Computed values

Crystal & System & Method & d_Si–Sb (4 nearest Sb) [angstrom] \\
\hline
zincblende GaSb & Si-for-Ga substitution, charge state +1 & GGA-PBEsol & 2.62 \\